First-principles data

When an O atom (bonded to 1 In, 1 Ga and 2 Zn; to 1 Ga and 2 Zn without the defect; 2.89 Å from the defect) at interstitial H (charge -1; as H on metal; nearest metals Zn at 1.7 Å, Ga at 1.8 Å, Zn at 2.7 Å, Ga at 2.9 Å and Zn at 3.0 Å) in a-InGaZnO4 is calculated with r2SCAN (remark: such values missed their lab check; a learned potential made the glass; usually not the lowest form at this charge), the ¹⁷O QCC (C_Q) is 2.06 MHz and the asymmetry η_Q of the quadrupole coupling tensor is 0.49.